formula	symmetry	theory	lowest optical-branch frequency at the BZ center (negative for an imaginary mode) [cm-1]
rhombohedral ScSbSe$_2$Te	R3m	PBE+D3(BJ)	51.76
trigonal Zn$_2$SeTe	P3m1	Stillinger-Weber (force field)	76.20